{"formula": "F in place of one Al atom 4.1 Å below the Al/Co-terminated CoAl(110) surface", "case": "F relaxes off the site", "xc": "rev-vdW-DF2", "height h of F above the top atoms of the bare surface [angstrom]": -3.32, "shift of F from its lattice site [angstrom]": 1.02, "shortest F–Al distance [angstrom]": 1.89, "shortest F–Co distance [angstrom]": 2.10, "Bader charge on F [e]": -0.85, "largest host-lattice atomic displacement u_max [angstrom]": 0.18}